## initially bare TiN(100), with N replaced by 2 O at 11.2 per nm², recoil ejection of TiO from the surface, TiO kicked as a unit along the outward surface normal, shared ligands included, bound by 4 Ti-O and 2 O-Ti bonds, Ti 0.44 Å below the topmost atom, 0.71 nm² supercell, T = 0 K
r2SCAN molecular dynamics results
remark: not checked against measurements
estimated outward kinetic energy of the ejected TiO after a recoil of 11.08 eV: 0.15 eV
estimated outward kinetic energy of the ejected TiO after a recoil of 16.05 eV: 5.24 eV